Calculated properties

LiAgSnSbAs in No. 25
functional: PET-OMat-S (machine-learned potential)
cell volume per atom: 26.1 Å³ per atom

HfTiC₂ in No. 123, substitutional boron on the carbon site (next to 2 Hf and 4 Ti), 1 in 16
functional: PBEsol
substitution energy: 0.93 eV

NbWO₄, (100)-oriented slab, about 10 Å thick ({110} on the underlying tetragonal axes), with S for the outermost O
functional: PBEsol+D3(BJ)-ATM+SOC
work function φ: 4.84 eV

MgCrO4 in I41/amd, (110) surface, 4.7 Å film
functional: AM05
remark: doubtful: it includes the strain energy of another functional's geometry
surface energy γ: 0.59 J/m²